1. trigonal ordered Sn1.5Ge0.5C(11-20) surface in P3m1, No. 156, 3.7 Å thick film: PBEsol surface energy σ 0.75 J/m²
2. Li2MgSnGe2 in R3m, (11-20) surface, 9.0 Å film: PBE surface energy σ 0.54 J/m²
3. hexagonal Na3Bi(0001) surface in P6_3/mmc, No. 194, 19.3 Å thick film: PBEsol surface energy σ 0.27 J/m²
4. tetragonal Ti2Mo2CN(100) surface in I-4m2, No. 119, 8.4 Å thick film: vdW-DF-C09 (remark: doubtful: it includes the strain energy of another functional's geometry) surface energy σ 2.49 J/m²
5. orthorhombic ZrSnS4(110) surface in Imma, No. 74, 10.2 Å thick film: MACE-MPA-0+D3(BJ) (machine-learned potential) surface energy σ 0.61 J/m²
6. rhombohedral InB3P2Sb2(11-20) surface in R3m, No. 160, 7.4 Å thick film: PBE surface energy σ 0.55 J/m²
7. zincblende ZnSe(110) surface, 5.9 Å thick film: PET-OMat-S (machine-learned potential) surface energy σ 0.33 J/m² [lab value: surface energy 0.6 J/m² ((110) face, fracture energy, fracture experiments)]
8. orthorhombic B3N2P(100) surface in Imm2, No. 44, 8.3 Å thick film: rSCAN (remark: doubtful: it includes the strain energy of another functional's geometry) surface energy σ 0.94 J/m²
9. monoclinic ordered NiGe0.5Si0.5(010) surface in P2_1/m, No. 11, 6.7 Å thick film: LDA (remark: doubtful: it includes the strain energy of another functional's geometry) surface energy σ 2.06 J/m²
10. trirutile-type MgTa2O6(001) surface, 4.6 Å thick film: SevenNet-l3i5 (machine-learned potential) surface energy σ 2.41 J/m²
11. FeTaO4 in P21/c, (001) surface, 10.2 Å film: PBEsol (remark: not the ground state) surface energy σ 1.16 J/m²
12. trigonal CSi3(11-20) surface in P3m1, No. 156, 10.1 Å thick film: optB88-vdW surface energy σ 0.74 J/m²
13. trigonal GaAlNP(11-20) surface in P3m1, No. 156, 3.5 Å thick film: SevenNet-l3i5 (machine-learned potential) surface energy σ 0.33 J/m²
14. hexagonal PtAs(11-20) surface in P6_3/mmc, No. 194, 5.8 Å thick film: r2SCAN+rVV10 (remark: doubtful: it includes the strain energy of another functional's geometry) surface energy σ 0.96 J/m²
15. orthorhombic Ag2Cd(010) surface in Immm, No. 71, 8.3 Å thick film: PBE surface energy σ 0.79 J/m²
16. orthorhombic PtNiSi2(100) surface in Pmn2_1, No. 31, 3.5 Å thick film: PBEsol surface energy σ 1.86 J/m²
17. orthorhombic TaW2(100) surface in Fmmm, No. 69, 6.4 Å thick film: PBE (remark: doubtful: it includes the strain energy of another functional's geometry) surface energy σ 3.85 J/m²
18. B20 CoSi(001) surface in P2_13, No. 198, 11.0 Å thick film: PET-OMAD-S+D3(BJ) (machine-learned potential) surface energy σ 3.10 J/m²
19. cubic TlCl(001) surface in Fm-3m, No. 225, 9.8 Å thick film: PBE surface energy σ 0.08 J/m²
20. T′-La2CuO4(100) surface in I4/mmm, No. 139, 4.0 Å thick film: PBEsol surface energy σ 1.04 J/m²
21. rhombohedral ZrSiC2(11-20) surface in R3m, No. 160, 4.9 Å thick film: PBEsol surface energy σ 1.77 J/m²
22. InGaAs2 in P3m1, (11-20) surface, 4.1 Å film: PET-OMAD-S (machine-learned potential) surface energy σ 0.45 J/m²
23. Y2ScInN4 in Cm, (010) surface, 5.1 Å film: PBE surface energy σ 2.18 J/m²
24. orthorhombic PtGe(001) surface, 12.1 Å thick film: AM05 (remark: doubtful: it includes the strain energy of another functional's geometry) surface energy σ 1.46 J/m²
25. trigonal In2CS(11-20) surface in P3m1, No. 156, 7.6 Å thick film: r2SCAN+SOC (remark: doubtful: it includes the strain energy of another functional's geometry) surface energy σ 0.86 J/m²
26. Cd2NF in R-3m, (11-20) surface, 6.9 Å film: PET-MAD-S 1.6 (machine-learned potential) surface energy σ 1.05 J/m²
27. CaCdZn in Ima2, (010) surface, 16.0 Å film: PBE surface energy σ 0.79 J/m²
28. monoclinic WMo2AlN4(010) surface in Cm, No. 8, 7.7 Å thick film: PBE surface energy σ 1.25 J/m²
29. Mn3Sn in P63/mmc, (0001) surface, 8.5 Å film: RPBE (remark: doubtful: it includes the strain energy of another functional's geometry) surface energy σ 1.30 J/m²
30. cubic InAs(110) surface in F-43m, No. 216, 8.6 Å thick film: PBEsol surface energy σ 0.53 J/m² [lab value: surface energy 0.43 J/m² (single crystal, (110) face, indentation)]
31. orthorhombic IrCuAl2(110) surface in Cmme, No. 67, 10.8 Å thick film: PBE surface energy σ 1.57 J/m²
32. wurtzite ZnO(10-10) surface, 5.6 Å thick film: MACE-MPA-0 (machine-learned potential) surface energy σ 0.81 J/m²